Computed values

gallium monoarsenide (space group F-43m), oxygen on the arsenic sublattice at the As-core 90° Shockley partial dislocation, Burgers vector 1/6⟨112⟩, line along ⟨110⟩, glide plane (111), core structure: glide set, with the double-period reconstruction, one defect per 16.0 Å of line by dielectric-dependent r²SCAN hybrid on r²SCAN geometries (remark: the same calculation in r2SCAN missed its lab check in Si; includes the potential of a charged line, which depends on the cell) => dislocation binding energy with the Fermi level at the middle of the band gap, positive if attractive, defect charge +1 in the bulk and -1 at the dislocation core 2.13 eV